Calculated properties

borophosphosilicate glass with a 3:2:14 molar ratio of boron to phosphorus to silicon (model composition Si28B6P4O75), reaction B-O + CH3OH → B-OCH3 + H-O of one molecule with one B-O bond, at one 1.35 Å bond picked as typical, with the attacked B bonded to 3 O, and the leaving O to 1 B and 1 Si at an angle of 149° to the bond / r²SCAN+rVV10 (remark: this method missed its lab check on reaction energies; the glass is a bond-switching model; the attacked bond doesn't fully break; the energy may include a settling of the glass) / ΔG_rxn (25 °C, each gas at 1 bar): 0.61 eV / ΔG_rxn (400 °C, each gas at 1 bar): 1.36 eV / ΔG_rxn (900 °C, each gas at 1 bar): 2.32 eV
NH2NH on the (110) surface of molybdenum precovered with 2.7 N(CH3)2 species per nm², 1.12 nm² cell / RPBE//rev-vdW-DF2 (remark: the same calculation in rev-vdW-DF2 missed its lab check on clean surfaces) / formation energy referenced to gas-phase NH3 and H2: 0.86 eV / change in adsorbate binding energy from the clean surface (positive = weakened, negative = strengthened): 0.30 eV
amorphous 2:1:2 indium-gallium-zinc oxide, Zn atom (bonded to 4 O; 2.41 Å from the defect) at an O vacancy holding one H (charge +1; as H on metal; the missing O was bonded to 1 In, 1 Ga and 1 Zn; nearest metals Ga at 1.7 Å, In at 2.3 Å, Zn at 2.4 Å, In at 3.3 Å and Zn at 3.3 Å) / LAK on r²SCAN geometries (remark: such values missed their lab check; a learned potential made the glass) / ⁶⁷Zn quadrupole coupling constant (C_Q): 23.8 MHz
rutile GeO2 in P42/mnm, Rh on Ge's site, in its lowest form at each charge / r2SCAN (remark: not checked against measurements) / relaxation volume of the defect with charge 0: 3.7 Å3
monoclinic As2Se3 in P21/c, Be on As's site, on the 4e site with 3 Se neighbours at a mean 2.42 Å, with the pure elements as reservoirs / HSE06 (remark: not checked against measurements) / formation energy (EF = Eg/2): -0.57 eV / thermodynamically stable charge state at EF = E_VBM + Eg/2: -1 e / charge-state +1 formation energy (EF at the VB maximum): -0.57 eV / charge-state -1 formation energy (EF at the VB maximum): 0.45 eV
amorphous Ga-Zn-O with Ga:Zn = 1:2, O atom (bonded to 2 Ga and 1 Zn; 3.84 Å from the defect) at an O vacancy (charge 0; the missing O was bonded to 1 Ga and 2 Zn; nearest metals Ga at 1.5 Å, Zn at 1.5 Å, Zn at 1.9 Å, Ga at 3.0 Å and Zn at 3.3 Å) / LAK on r²SCAN geometries (remark: such values missed their lab check; a learned potential made the glass) / C_Q (e²qQ/h) of ¹⁷O: 4.18 MHz
titanium monosilicide in Pnma, freestanding 1.3 nm thick membrane with (100) surface orientation, made, 16 atomic layers, both faces Ti-terminated and cut 0.86 Å above the next Si layer, 300 K, current along [010] / PBEsol on rescaled r²SCAN geometries (remark: not checked against measurements; very sensitive to the Fermi level) / conductivity relative to bulk at the same constant relaxation time: 0.276
single silver atom on the (110) face of vanadium / transition-state theory on RPBE with PBEsol's prefactor (remark: the same calculation in r2SCAN+rVV10 missed its lab check on barriers; the slab's magnetism may be an artefact; only a scale, as the barrier is under 3 kT) / hopping rate per path in the easiest direction at 400 °C: 7.6e+10 s⁻¹
copper in Fm-3m, Zr_Cu–F_Cu defect pair, 108-site supercell, 4.49 Å apart, on lattice sites 4.37 Å apart, sharing 1 host neighbour / RPBE on rescaled r²SCAN geometries (remark: the same calculation in r2SCAN missed its lab check on indium's pairs in Cu and Ag; the interaction reaches far, so further shells and periodic images may matter) / pair binding energy (positive when binding is favorable): 0.077 eV
solid Sc(C13H28N3)(C5H5)2 (C13H28N3 has SMILES CC(C)N=C([N-]C(C)C)N(C(C)C)C(C)C), molecular crystal, space group P21/c, 4 formula units per primitive cell, hypothetical packing copied from the Y analogue / rev-vdW-DF2 (remark: this method missed its lab check on differences between like compounds; this functional's sublimation energies depend on the pseudopotentials) / energy of sublimation in the static-lattice approximation: 143.1 kJ mol⁻¹ / enthalpy of sublimation at 298 K, estimated as the static sublimation energy minus 2RT: 138.2 kJ mol⁻¹ / crystal dissociation energy into unrelaxed monomers: 147.8 kJ mol⁻¹ / energy change upon gas-phase geometry optimization of a molecule extracted from the crystal: -4.6 kJ mol⁻¹
monoclinic ZrO2 in P21/c, La on Zr's site next to Ta on Zr's site, charge -1, spin 1/2, about C1 symmetry, nucleus: O with 1 Ta at 2.14 Å and 3 Zr at 2.17 to 2.26 Å, 2.14 Å from the atom with the most spin / r²SCAN on HSE06 geometries (remark: in a test radical the isotropic part was over 25% off the all-electron value) / ¹⁷O hyperfine coupling (Axx + Ayy + Azz)/3: -1.94 MHz / ¹⁷O dipolar hyperfine coupling T (A∥ = a_iso + 2T): -3.23 MHz
palladium adatom on free-standing single-layer 1T-ZrS2 / dielectric-dependent range-separated hybrid r²SCAN (remark: such values missed their lab check) / (1+/0) CTL above the VBM: 0.63 eV / (1+/0) CTL below the CBM: 2.23 eV / charge-state transition energy E(+1/0) on the absolute vacuum scale: -6.88 eV
the aqueous cleavage of the Si-Ge bond of SiH2(GeH3)-GeH3 (a cluster model of SiGe) by HF, 6 further explicit waters, etchant at 1 mol/L, associative path / ωB97M-V/SMD//B3LYP-D4 (remark: this method missed its lab check; rough, as its top isn't a saddle; ωB97M-V's barriers for Ge and SiGe are far above those from measured etch rates) / gas-phase ΔEel part of the activation Gibbs energy at 25 °C: 65.1 kJ mol⁻¹ / solvation contribution to the Gibbs free energy of activation (implicit solvent, 25 °C): -32.0 kJ mol⁻¹ / ZPE correction to the activation free energy at 25 °C: 4.7 kJ mol⁻¹ / thermal enthalpy correction to ΔG‡ (excluding ZPE) at 25 °C: 2.2 kJ mol⁻¹ / entropic barrier −TΔS‡ at 25 °C: 47.2 kJ mol⁻¹
4H-SiC in P63mc, C on Si's site next to vanadium (V, which isn't a vacancy) on Si's site, 4H polytype, charge 0, C1 symmetry, local vibrational mode: the 2nd highest of 6, in a phonon gap / r2SCAN / fraction of the mode's kinetic energy on one C atom 1.68 Å from the defect C atom: 0.27 / fraction of the mode's kinetic energy localized on the defect's C atom: 0.13 / fraction of the mode's kinetic energy on one C atom 1.67 Å from the defect C atom: 0.12 / fraction of the mode's kinetic energy on one C atom 1.69 Å from the defect C atom: 0.11 / fraction of the mode's kinetic energy on one C atom 1.63 Å from the defect C atom: 0.07 / mode KE fraction on one nearby C: 0.04
clean, stepped (001) surface of silicon (2×1, SB steps, rebonded edge), reaction SnH4(g) → SnH3* + H* (dissociative adsorption) at the two atoms of the upper terrace's last dimer (bare Si and bare Si), 4.73 nm² cell / r²SCAN+rVV10 (remark: this method missed its lab check on barriers; no saddle was found; the steps were kept buckled, though a level form with spins is lower in some methods) / activation energy from the start of the reaction path: 0.00 eV
alpha-cristobalite SiO2 (101) surface, single silanol coverage 4.9 /nm², reaction O-SiH2Me* + O3 → O-SiHMe(OOOH)* (oxidant's insertion; following O-H* + SiH3Me → O-SiH2Me* + H2; the grafted Si is bonded to one O of the surface), 1.63 nm² cell / RPBE//r²SCAN+rVV10 (remark: not checked against measurements; its electronic state is in doubt; one determinant describes ozone poorly) / activation barrier relative to the adsorbed state: 0.18 eV / TS energy vs. separated reactants: 0.25 eV / activation energy for the back reaction: 3.00 eV / overall reaction barrier, maximum energy rise from any state to a subsequent state: 0.25 eV
ditantalum nitride in P-3m1, freestanding 3.92 nm thick membrane with (0001) surface orientation, made, 24 atomic layers, both faces Ta-terminated and cut 1.26 Å above the next N layer, 300 K, current along [11-20] / r2SCAN (remark: not checked against measurements) / G_ball/W: 26.8 G₀/nm / area-specific ballistic conductance G_bal/A: 0.530 ×10¹⁵ S/m² / ballistic conductance per unit area relative to bulk: 0.753 / conductivity relative to bulk at the same constant relaxation time: 0.588
rhombohedral Bi2Te3 in R-3m, Ni on Bi's site / r²SCAN+rVV10 with HSE06 band edges (remark: this method missed its lab check) / lower end of the stable charge-state range: -1 e
(0001) face of hexagonal La2O3, initially bare, after each of 5.8 O per nm² is replaced by 2 Cl, 1.20 nm² cell / r²SCAN+rVV10 (remark: a rebuilt layer, which a real surface needn't reach) / Bader charge averaged over added chlorine atoms that each bind 4 La and sit over 0.6 Å below one or more of those: -0.78 e / average bond distance r(Cl–La) for added Cl located more than 0.6 Å below the topmost of its 4 bonded La: 3.111 Å
amorphous In-Ga-Zn oxide (In:Ga:Zn = 5:1:6), O atom (bonded to 2 In and 1 Zn; 2.71 Å from the defect) at an O vacancy holding one H (charge -1; as H on metal; the missing O was bonded to 2 In and 1 Ga; nearest metals Ga at 1.6 Å, In at 1.7 Å, In at 2.4 Å, Zn at 3.3 Å and Zn at 3.7 Å) / HSE06 on r²SCAN geometries (remark: such values missed their lab check; a learned potential made the glass; it may ionize in a larger cell; metals trap two of the electrons, and in HSE06 such forms are almost never as stable as charge +1) / C_Q (e²qQ/h) of ¹⁷O: 4.38 MHz
adsorbate-free β-Si3N4(0001), etch step *Si + *NH2 + HBr(g) → *Si-Br + NH3(g) (HBr turning NH2 into NH3; once the site has reacted with 2 HBr), 1.50 nm² cell / rev-vdW-DF2//r²SCAN+rVV10 (remark: not checked against measurements; a ligand bridges two atoms, which the equation doesn't show; includes a rearrangement after desorption; the surface is metastable, as it has a lower form) / energy required to desorb the volatile reaction product: 1.79 eV
amorphous In-Ga oxide (In:Ga = 1:2), O atom (neighbours Ga at 1.81 Å (which has 4 O), In at 2.08 Å (5 O), In at 2.26 Å (5 O); 2.54 Å from the defect) at an O vacancy (charge 0; the missing O was bonded to 2 In and 1 Ga; nearest metals Ga at 1.5 Å, In at 1.8 Å, In at 2.3 Å, Ga at 3.4 Å and Ga at 3.4 Å) / HSE06 ΔSCF on r²SCAN geometries (remark: not checked against measurements; a learned potential made the glass) / O 1s core-level binding energy shift relative to the O average in the defect-free film: -0.47 eV
bilayer of GaSe-type GaInS2 (S-Ga-In-S from the bottom) on GaSe sliding from AbbA BccB to AbbA CaaC stacking, sites lettered from the bottom, anions in capitals, strained to a common lattice / optB86b-vdW (remark: not checked against measurements; sensitive to the choice of valence shells) / interlayer binding energy (in AbbA BccB stacking): 18.83 meV/Å² / sliding barrier (out of AbbA BccB stacking): 16.60 meV per unit cell / sliding barrier per area (out of AbbA BccB stacking): 1.364 meV/Å² / sliding barrier (out of AbbA CaaC stacking): 14.90 meV per unit cell / peak interlayer shear stress (out of AbbA BccB stacking): 313 MPa
amorphous Ga-Zn-O with Ga:Zn = 5:1, Ga atom (neighbours O at 1.87, 1.88, 1.89 and 2.09 Å; H at 1.63 Å; nearest metal Ga at 2.65 Å; 1.63 Å from the defect) at an O vacancy holding one H (charge -1; as H on metal; the missing O was bonded to 2 Ga and 2 Zn; nearest metals Zn at 1.6 Å, Ga at 1.8 Å, Ga at 2.1 Å, Zn at 2.2 Å and Ga at 3.2 Å) / HSE06 on r²SCAN geometries (remark: such values missed their lab check; a learned potential made the glass; metals trap two of the electrons) / ⁷¹Ga QCC (C_Q): -12.2 MHz / EFG tensor asymmetry: 0.56